Simulation summary

| formula | symmetry | system | theory | calculated bandgap energy [eV] |
|---|---|---|---|---|
| Ca₄AsSe₂Cl | I4/mmm, No. 139 | - | WC | 1.43 |
| In₂S₂Te | Immm, No. 71 | at the lattice parameters of Lu₂S₂Te | HSE | 0.26 |